Computed values

C$_2$H$_{20}$CuLi$_2$N$_6$O$_{22}$P$_6$ (P$\bar{1}$), (100) surface, top layer H$_2$O, then O
functional: r2SCAN+rVV10
average surface stress (f$_{xx}$ + f$_{yy}$)/2 (positive in tension): 0.0 N/m

Ca2RhNbO6 (P21/c), (10-1) surface, ending in 2 O over O
functional: r2SCAN
calculated band gap at the surface: 0.73 eV

GdBa$_2$Cl$_7$ (P2$_1$/c), (102) surface, top layer 2 Cl, then Cl
functional: r2SCAN+rVV10
surface energy γ: 0.34 J m⁻²

9R perovskite BaSiO$_3$, point defect Si$_\text{i}$
functional: HSE06
remark: further charges may be stable
E(+4/+2) - E$_{VBM}$: 1.52 eV
E$_{CBM}$ - E(+4/+2): 3.79 eV
E(+2/0) - E$_{VBM}$: 3.96 eV
E$_{CBM}$ - E(+2/0): 1.35 eV